Computed values

According to r²SCAN, Nb3Sb3O13 (Cm) has a hydrostatic bulk modulus of 98.2 GPa.